We ran r2SCAN on AuVS2 (space group #194) and found that its per-atom electron population of the occupied Au(5d) states is 9.6, its occupied Au 5d band center relative to the valence band maximum is -3.98 eV, its per-atom electron population of the occupied V(3d) states is 3.9, its occupied V 3d band center relative to the valence band maximum is -2.36 eV, its per-atom electron population of the occupied S(3p) states is 4.5 and its occupied S 3p band center relative to the valence band maximum is -4.39 eV.

We ran r2SCAN on YSc2ZrN4 (space group #10) and found that its per-atom electron population of the occupied Y(4d) states is 1.6, its E_F-referenced center of mass of the occupied Y 4d partial DOS is -4.03 eV, its per-atom electron population of the occupied Sc(3d) states is 1.4, its E_F-referenced center of mass of the occupied Sc 3d partial DOS is -3.74 eV, its per-atom electron population of the occupied Zr(4d) states is 2.2 and its E_F-referenced center of mass of the occupied Zr 4d partial DOS is -4.20 eV.

When Y2ScIn (space group #11) is calculated with r2SCAN, the per-atom electron population of the occupied Y(4d) states is 2.0, the E_F-referenced center of mass of the occupied Y 4d partial DOS is -1.27 eV, the per-atom electron population of the occupied Sc(3d) states is 1.7, the E_F-referenced center of mass of the occupied Sc 3d partial DOS is -0.90 eV, the per-atom electron population of the occupied In(5s) states is 1.2 and the E_F-referenced center of mass of the occupied In 5s partial DOS is -5.76 eV.

When PdAu3In2 (space group C2/m) is calculated with r2SCAN, the per-atom electron population of the occupied In(5p) states is 2.1 and the E_F-referenced center of mass of the occupied In 5p partial DOS is -3.91 eV.

We ran r2SCAN on Cu2Te2Se (space group #2) and found that its per-atom electron population of the occupied Cu(3d) states is 9.7, its E_F-referenced center of mass of the occupied Cu 3d partial DOS is -2.56 eV, its per-atom electron population of the occupied Te(5s) states is 1.9, its E_F-referenced center of mass of the occupied Te 5s partial DOS is -11.68 eV, its per-atom electron population of the occupied Te(5p) states is 4.2 and its E_F-referenced center of mass of the occupied Te 5p partial DOS is -3.43 eV.

When Rb2Ce(BO3)2 (space group #166) is calculated with r2SCAN, the per-atom electron population of the occupied Rb(4p) states is 6.0, the occupied Rb 4p band center relative to the valence band maximum is -9.33 eV, the per-atom electron population of the occupied Ce(5d) states is 1.5, the occupied Ce 5d band center relative to the valence band maximum is -3.52 eV, the per-atom electron population of the occupied Ce(4f) states is 0.9 and the occupied Ce 4f band center relative to the valence band maximum is -1.83 eV.

When La2Ir4ZnGa3 (space group #115) is calculated with r2SCAN, the per-atom electron population of the occupied La(5d) states is 2.0, the E_F-referenced center of mass of the occupied La 5d partial DOS is -2.98 eV, the per-atom electron population of the occupied La(4f) states is 0.2, the E_F-referenced center of mass of the occupied La 4f partial DOS is -1.99 eV, the per-atom electron population of the occupied Ir(5d) states is 8.1 and the E_F-referenced center of mass of the occupied Ir 5d partial DOS is -2.49 eV.

When ZrMoMn4 (space group #216) is calculated with r2SCAN, the per-atom electron population of the occupied Zr(4d) states is 3.2, the E_F-referenced center of mass of the occupied Zr 4d partial DOS is -1.97 eV, the per-atom electron population of the occupied Mo(4d) states is 5.5, the E_F-referenced center of mass of the occupied Mo 4d partial DOS is -1.59 eV, the per-atom electron population of the occupied Mn(3d) states is 5.6 and the E_F-referenced center of mass of the occupied Mn 3d partial DOS is -2.93 eV.

When Ba3Ca2Ag2 (space group #12) is calculated with r2SCAN, the per-atom electron population of the occupied Ba(5p) states is 6.0, the E_F-referenced center of mass of the occupied Ba 5p partial DOS is -14.58 eV, the per-atom electron population of the occupied Ag(4d) states is 9.9 and the E_F-referenced center of mass of the occupied Ag 4d partial DOS is -4.98 eV.

When YAuO2 (space group #166) is calculated with r2SCAN, the per-atom electron population of the occupied Y(4d) states is 1.2, the occupied Y 4d band center relative to the valence band maximum is -3.53 eV, the per-atom electron population of the occupied Au(5d) states is 9.5, the occupied Au 5d band center relative to the valence band maximum is -2.20 eV, the per-atom electron population of the occupied O(2p) states is 5.0 and the occupied O 2p band center relative to the valence band maximum is -3.27 eV.

When C7H11N3O5 (space group P21) is calculated with r2SCAN+rVV10, the per-atom electron population of the occupied C(2p) states is 2.4, the occupied C 2p band center relative to the valence band maximum is -5.69 eV, the per-atom electron population of the occupied H(1s) states is 0.6, the occupied H 1s band center relative to the valence band maximum is -5.93 eV, the per-atom electron population of the occupied O(2p) states is 4.7 and the occupied O 2p band center relative to the valence band maximum is -3.57 eV.

We ran r2SCAN on Mg2Pt3Ge2 (space group R3m) and found that its per-atom electron population of the occupied Pt(5d) states is 9.2, its E_F-referenced center of mass of the occupied Pt 5d partial DOS is -3.96 eV, its per-atom electron population of the occupied Ge(4s) states is 1.6, its E_F-referenced center of mass of the occupied Ge 4s partial DOS is -9.18 eV, its per-atom electron population of the occupied Ge(4p) states is 3.1 and its E_F-referenced center of mass of the occupied Ge 4p partial DOS is -4.32 eV.

When La3Pt4Ga2 (space group #12) is calculated with r2SCAN, the per-atom electron population of the occupied Ga(4s) states is 1.2, the E_F-referenced center of mass of the occupied Ga 4s partial DOS is -6.93 eV, the per-atom electron population of the occupied Ga(4p) states is 2.2 and the E_F-referenced center of mass of the occupied Ga 4p partial DOS is -3.08 eV.

We ran r2SCAN+rVV10 on Ca3LaSb3 (space group P213) and found that its per-atom electron population of the occupied La(5d) states is 2.1, its per-atom electron population of the occupied La(4f) states is 0.2, its occupied La 4f band center relative to the valence band maximum is -1.14 eV, its per-atom electron population of the occupied Sb(5s) states is 1.7, its occupied Sb 5s band center relative to the valence band maximum is -8.58 eV and its per-atom electron population of the occupied Sb(5p) states is 4.5.

We ran r2SCAN+rVV10 on KCeTeBr2 (space group Cmcm) and found that its per-atom electron population of the occupied K(3p) states is 6.0, its occupied K 3p band center relative to the valence band maximum is -13.55 eV, its per-atom electron population of the occupied Ce(5d) states is 1.7, its per-atom electron population of the occupied Ce(4f) states is 1.2, its occupied Ce 4f band center relative to the valence band maximum is -0.19 eV and its per-atom electron population of the occupied Te(5s) states is 1.7.

When RbPtTeO6 (space group #149) is calculated with r2SCAN, the per-atom electron population of the occupied Te(5p) states is 1.3, the E_F-referenced center of mass of the occupied Te 5p partial DOS is -5.73 eV, the per-atom electron population of the occupied O(2p) states is 4.9 and the E_F-referenced center of mass of the occupied O 2p partial DOS is -3.15 eV.

We ran r2SCAN on BiU2N2 (space group #139) and found that its per-atom electron population of the occupied U(5f) states is 2.8, its E_F-referenced center of mass of the occupied U 5f partial DOS is -1.29 eV, its per-atom electron population of the occupied N(2p) states is 3.6 and its E_F-referenced center of mass of the occupied N 2p partial DOS is -4.04 eV.

When C18H30Ni2O24Zn (space group #5) is calculated with r2SCAN+U+rVV10, the per-atom electron population of the occupied C(2p) states is 2.5, the occupied C 2p band center relative to the valence band maximum is -4.93 eV, the per-atom electron population of the occupied O(2p) states is 4.9 and the occupied O 2p band center relative to the valence band maximum is -3.93 eV.

We ran r2SCAN+rVV10 on Ca6LaTe8 (space group Fm-3m) and found that its per-atom electron population of the occupied La(5d) states is 2.0, its per-atom electron population of the occupied La(4f) states is 0.2, its E_F-referenced center of mass of the occupied La 4f partial DOS is -0.71 eV, its per-atom electron population of the occupied Te(5s) states is 1.8, its E_F-referenced center of mass of the occupied Te 5s partial DOS is -9.83 eV and its per-atom electron population of the occupied Te(5p) states is 5.1.

We ran r2SCAN on Ti2NbGa4 (space group #139) and found that its per-atom electron population of the occupied Ga(4p) states is 2.3 and its E_F-referenced center of mass of the occupied Ga 4p partial DOS is -3.42 eV.

When ScMgIn (space group #156) is calculated with r2SCAN, the per-atom electron population of the occupied Sc(3d) states is 2.0, the E_F-referenced center of mass of the occupied Sc 3d partial DOS is -1.65 eV, the per-atom electron population of the occupied In(5s) states is 1.4, the E_F-referenced center of mass of the occupied In 5s partial DOS is -6.11 eV, the per-atom electron population of the occupied In(5p) states is 3.1 and the E_F-referenced center of mass of the occupied In 5p partial DOS is -2.49 eV.

When ZrTaAlC (space group #187) is calculated with r2SCAN, the per-atom electron population of the occupied C(2p) states is 3.2 and the E_F-referenced center of mass of the occupied C 2p partial DOS is -4.25 eV.

When Ca2Rh3PdGa4 (space group #115) is calculated with r2SCAN, the per-atom electron population of the occupied Ga(4p) states is 2.2 and the E_F-referenced center of mass of the occupied Ga 4p partial DOS is -3.06 eV.

When RbSbSeS (space group #2) is calculated with r2SCAN+rVV10, the per-atom electron population of the occupied Rb(4p) states is 6.0, the occupied Rb 4p band center relative to the valence band maximum is -10.33 eV, the per-atom electron population of the occupied Sb(5s) states is 1.8, the occupied Sb 5s band center relative to the valence band maximum is -8.25 eV, the per-atom electron population of the occupied Sb(5p) states is 2.6 and the per-atom electron population of the occupied Se(4p) states is 4.7.